DFT results

AsCa2LiO (P4/mmm) was studied in MACE-MPA-0 (machine-learned potential) (remark: without LO-TO splitting), where its top zone-centre optical mode equals 445 cm^-1.
Within DFT-PBEsol, BeZnSeTe (Pmm2) (+2.4% uniaxial strain along [001]) (remark: without LO-TO splitting) is found to have a top zone-centre optical mode of 488 cm^-1.
As2Cu3Mo (P-4m2) was studied in hybrid DFT (HSE06) (remark: without LO-TO splitting), where its top zone-centre optical mode equals 266 cm^-1.
GeTi7 (Pm-3) (same cell size and shape as V7Ge) was studied in hybrid DFT (HSE06) (remark: without LO-TO splitting), where its top zone-centre optical mode equals 333 cm^-1.